DFT results

At the r2SCAN + spin-orbit coupling level, C5H4O2N2 (space group P21/m) shows a r2SCAN gap with the coupling of 3.10 eV.

According to r²SCAN, Ni2Pt9Au (space group P4/mmm) has a density of 19.4 g/cm³.